DFT results

At the HSE06 level, Mg3Au (P63/mmc) (r2SCAN structure) shows an average carrier speed at the Fermi level of 11.0 ×10⁵ m/s.
At the LAK level, BaCd (Pm3̄m, #221) (r2SCAN structure) shows an average carrier speed at the Fermi level of 6.76 ×10⁵ m/s.
According to HSE06, Ca₅Ag₃ (I4/mcm, #140) (r2SCAN structure) has an average carrier speed at the Fermi level of 5.68 ×10⁵ m/s.
At the r2SCAN level, Zr₅Ir₃ (P6₃/mcm, #193) (r2SCAN structure) shows an average carrier speed at the Fermi level of 2.89 ×10⁵ m/s.